Simulation summary

Calculations on the etch step (*N)2SiF2 + HF(g) → (*N)SiF3 + *NH (HF breaking the Si-N back bond, with a neighbouring group of the surface as the proton's relay; once the site has reacted with 1 HF) on β-Si3N4(10-10) with 4.5 NH2 and 4.5 NH per nm² (1.32 nm² cell) with rev-vdW-DF2//r2SCAN+rVV10 (remark: r2SCAN+rVV10 missed its lab check on barriers) yield an activation barrier (from the adsorbed state) of 1.56 eV, a transition-state energy (relative to the separated reactants) of 0.67 eV and a reverse barrier of 1.61 eV.

Calculations on the band of the antisymmetric Hf-O stretch of O bonded to three Hf (mixed with the symmetric Hf-O stretch of OH bonded to two Hf; the 3rd highest in wavenumber of 3 such; one mode per cell) at the reacting site after the step O-H* + HfCl4 → O-HfCl3* + HCl on hydroxylated m-HfO2(001) surface at a bridging OH coverage of 7.6 nm⁻² (1.1 nm² surface cell) with rev-vdW-DF2 (remark: not checked against measurements; the product may have lower forms; less sure, as it couples to atoms that were held) yield an infrared intensity (per cell, field normal to the surface) of 0.7 km/mol.

Calculations on a Ge-for-Y substitution adjacent to a Zr-for-Y substitution (Ge(Y)–Zr(Y)) in cubic O3Y2 (No. 206) (most favourable atomic arrangement for each defect charge) with DFT-r2SCAN (remark: not checked against measurements) yield a transition level above valence band (-1/-2) of 4.34 eV, a pressure coefficient of the transition level's height above the valence band (-1/-2) of 25 meV/GPa and a pressure coefficient of the transition level's depth below the conduction band (-1/-2) of 2 meV/GPa.

With rev-vdW-DF2, we obtain for the sublimation Zn4(C5H9O)4(Et)4(s) → Zn4(C5H9O)4(Et)4(g) (C5H9O has SMILES [O-]CC1CCC1) (I41/a phase, molecular solid, 2 formula units in each primitive cell) (remark: this method missed its lab check on differences between like compounds; this functional's sublimation energies depend on the pseudopotentials) a static sublimation energy (no vibrations) of 197.2 kJ/mol, a sublimation enthalpy at 298 K of 193.7 kJ/mol, an energy to separate the crystal into unrelaxed molecules of 217.5 kJ/mol and an energy change of a free molecule on relaxing from its shape in the crystal of -20.3 kJ/mol.

Calculations on a C vacancy with added 2 H near the interface of nitrided SiO2 on the polar faces of 4H-SiC (4H-SiC (0001) Si-face/SiO2 after nitridation, interface 1, 3.8 Å into the 4H-SiC) with DFT-HSE06 (remark: one site in one model; not checked against measurements) yield a binding energy (positive if bound) relative to 2 free H atoms (charge +2 before and after) of 4.79 eV, a binding energy (positive if bound) relative to 2 free H atoms (charge +1 before and after) of 4.76 eV, a binding energy (positive if bound) relative to 2 free H atoms (charge 0 before and after) of 4.76 eV, a binding energy (positive if bound) relative to 2 free H atoms (charge -1 before and after) of 4.44 eV, a binding energy (positive if bound) relative to 2 free H atoms (charge -2 before and after) of 4.00 eV and a binding energy (positive if bound) relative to 2 free H atoms (Fermi level at the VBM of 4H-SiC) of 4.79 eV.

With DFT-r2SCAN, we obtain for an In atom (bonded to 5 O; 3.08 Å from the defect) at interstitial H (charge -1; as a hydroxyl; nearest metals Ga at 2.3 Å, In at 2.7 Å, In at 2.8 Å, In at 2.9 Å and In at 3.1 Å) in amorphous In-Ga oxide (In:Ga = 3:1) (remark: not checked against measurements; a learned potential made the glass; metals trap two of the electrons, and in HSE06 such forms are almost never as stable as charge +1; includes a lasting rearrangement of the glass; without the cell's charged background, about 0.2 eV higher per unit of positive charge; with the core hole its sign may differ) an initial-state In 1s binding-energy shift (relative to its element's mean in the defect-free film) of -0.12 eV and an initial-state In 1s binding-energy shift (relative to the same atom without the defect) of 0.15 eV.

Calculations on a metal with a share of the trapped electrons at interstitial H (charge -1; with two electrons trapped on metals) in amorphous InGaZnO_x (In/Ga/Zn molar ratio 3/1/1) with r2SCAN ΔSCF (remark: not checked against measurements; a learned potential made the glass; without the cell's charged background, about 0.2 eV higher per unit of positive charge; most sites may ionize in a larger cell; some sites aren't minima in HSE06; most sites include a lasting rearrangement of the glass; most sites are probably less stable than at charge +1) yield a core-level In 3d binding-energy shift (relative to its element's mean in the defect-free film, mean over 38 sites where that is In) of -0.35 eV, a core-level In 3d binding-energy shift (relative to its element's mean in the defect-free film, lowest of 38 sites where that is In) of -0.99 eV, a core-level In 3d binding-energy shift (relative to its element's mean in the defect-free film, highest of 38 sites where that is In) of 0.15 eV, a core-level In 3d binding-energy shift (relative to its element's mean in the defect-free film, mean over the 13 sites where it's bonded to 3 O) of -0.31 eV, a core-level In 3d binding-energy shift (relative to its element's mean in the defect-free film, mean over the 16 sites where it's bonded to 4 O) of -0.42 eV and a core-level In 3d binding-energy shift (relative to its element's mean in the defect-free film, mean over the 9 sites where it's bonded to 5 O) of -0.28 eV.

With HSE06-D3(BJ)//r2SCAN+rVV10 with a CCSD(T) cluster correction, we obtain for the reaction O-SiH(NMe2)(OH)* + H2O → O-SiH(OH)2* + HNMe2 (co-reactant's ligand exchange; following O-H* + SiH(NMe2)3 → O-SiH(NMe2)2* + HNMe2 and then O-SiH(NMe2)2* + H2O → O-SiH(NMe2)(OH)* + HNMe2; the grafted Si is bonded to one O of the surface) on α-cristobalite SiO2(101) surface with 4.9 single silanol groups/nm² (cell area 1.63 nm²) (remark: r2SCAN+rVV10 missed its lab check on barriers; a higher saddle may lie on the way; the path ends above the lowest product, and the step's own rise may be far lower) an overall barrier (largest rise from any state to a later one, desorption included) of 0.90 eV.

With transition-state theory on r2SCAN+rVV10 with PBEsol's prefactor, we obtain for a single Nb adatom at a close-packed step of Ta(110) (remark: this method missed its lab check on barriers; the slab's magnetism may be an artefact) a rate per path of hopping on the terrace (25 °C) of 930000 s⁻¹, a rate per path of hopping on the terrace (100 °C) of 1.7e+07 s⁻¹, a rate per path of hopping on the terrace (250 °C) of 4.9e+08 s⁻¹ and a rate per path of hopping on the terrace (400 °C) of 3.1e+09 s⁻¹.

With DFT-r2SCAN, we obtain for the recoil ejection of N from the surface of initially bare Cu(110), then modified (added N: 16.7 per nm²) (kick along the outward normal to the N atom, which has 4 N-Cu bonds to the surface and lies 0.05 Å below the highest atom, 0.72 nm² cell at 0 K) a mean length of its N-Cu bonds to the surface (before the kick) of 1.82 Å, a Bader charge of the kicked N (before the kick) of -1.14 e and a mean Bader charge of the Cu bonded to it (before the kick) of 0.54 e.

With DFT-r2SCAN, we obtain for Sr on La's site next to Zr on La's site in hexagonal La2O3 (P-3m1) (in its lowest form at each charge) (remark: not checked against measurements) a lowest principal value of the elastic dipole (positive if it expands the crystal) (charge 0) of -8.7 eV, a middle principal value of the elastic dipole (positive if it expands the crystal) (charge 0) of -4.9 eV and a highest principal value of the elastic dipole (positive if it expands the crystal) (charge 0) of -3.0 eV.

With DFT-r2SCAN, we obtain for ZnTe:Li (F-43m, N_Li = 2.8×10²⁰ cm⁻³, 1.56% of Zn sites) (periodically repeated neutral impurity, at the pure host's r2SCAN+rVV10 lattice constants, SOC not included) (remark: not checked against measurements) a Fermi level below the valence band edge (undoped host with as many holes in jellium) of 0.102 eV.

With harmonic transition-state theory on rev-vdW-DF2, we obtain for the reaction CN* → C* + N* on Al/Cu-terminated θ-CuAl2(101) (remark: this method missed its lab check on barriers; the surface itself rearranges; the saddle has no imaginary mode on a rigid slab) a log10 of the backward rate constant in s⁻¹ (300 °C, per site at unit coverages) of -5.0.

With optB88-vdW//rev-vdW-DF2, we obtain for the surface reaction Ta(N(CH3)2)5(NH3)* → Ta(N(CH3)2)5* + NH3* on ε-TaN(10-11) with N termination (remark: the same calculation in rev-vdW-DF2 missed its lab check) an activation barrier from the adsorbed reactant of 0.21 eV.

Calculations on an O atom (bonded to 3 Ga; 3.38 Å from the defect) at interstitial H (charge -1; as H on metal; nearest metals Ga at 1.6 Å, Ga at 1.9 Å, Ga at 2.9 Å, Ga at 3.0 Å and Ga at 3.4 Å) in amorphous Ga2O3 with HSE06 on r2SCAN geometries (remark: such values missed their lab check; a learned potential made the glass; usually not the lowest form at this charge; includes a lasting rearrangement of the glass) yield a quadrupole coupling C_Q of ¹⁷O of 6.41 MHz.

With ωB97M-V/SMD//B3LYP-D4, we obtain for the intermediate in the aqueous cleavage of the Si-H bond of Si(OSiH3)(SiH3)2-H (a cluster model of silicon's native oxide) by water (helped by NH3) (3 further explicit waters, etchant at 1 mol/L, associative path; at this point: adduct) a Si-H Wiberg bond order (bond to the leaving group) of 0.90, an intrinsic atomic orbital charge on the central Si of 0.70 e and an intrinsic atomic orbital charge on the leaving H of -0.17 e.